First-principles data

## the reaction MoCp(CO)2(NO)(g) + 3 H2O(g) → Mo(s) + HCN(g) + 6 CO(g) + 5 H2(g)
rev-vdW-DF2 results
remark: this method missed its lab check, putting depositions too far uphill
E_elec(products) − E_elec(reactants): 7.95 eV
ΔG_rxn (200 °C, each gas at 1 bar): 1.32 eV
ΔG_rxn (300 °C, each gas at 1 bar): 0.21 eV
ΔG_rxn (400 °C, each gas at 1 bar): -0.91 eV

## reaction Ru(CH2CHCH2)2(cod)(g) + 9 H2(g) → Ru(s) + 4 C2H4(g) + 6 CH4(g), cod: 1,5-cyclooctadiene
r2SCAN+rVV10//rev-vdW-DF2 results
remark: this method missed its lab check, putting depositions too far uphill
E_elec(products) − E_elec(reactants): -5.77 eV
ΔG_rxn (200 °C, each gas at 1 bar): -6.16 eV
ΔG_rxn (300 °C, each gas at 1 bar): -6.45 eV
ΔG_rxn (400 °C, each gas at 1 bar): -6.71 eV

## reaction Rh(acac)(CO)2(g) + 1/2 SiH4(g) → Rh(s) + 1/2 SiH3OC(CH3)(CHC(CH3)(O))(g) + 2 CHCOH(g) + 1/2 CO2(g), acac: acetylacetonate
optB88-vdW//rev-vdW-DF2 results
remark: this method missed its lab check, putting depositions too far uphill
E_elec(products) − E_elec(reactants): 4.95 eV
ΔG_rxn (200 °C, each gas at 1 bar): 3.62 eV
ΔG_rxn (300 °C, each gas at 1 bar): 3.37 eV
ΔG_rxn (400 °C, each gas at 1 bar): 3.11 eV

## reaction Ir(EtCp)(chd)(g) + 35/2 H2(g) → Ir(s) + 13 CH4(g), chd: 1,3-cyclohexadiene
rev-vdW-DF2 results
remark: this method missed its lab check, putting depositions too far uphill
E_elec(products) − E_elec(reactants): -14.19 eV
ΔG_rxn (200 °C, each gas at 1 bar): -9.39 eV
ΔG_rxn (300 °C, each gas at 1 bar): -8.92 eV
ΔG_rxn (400 °C, each gas at 1 bar): -8.39 eV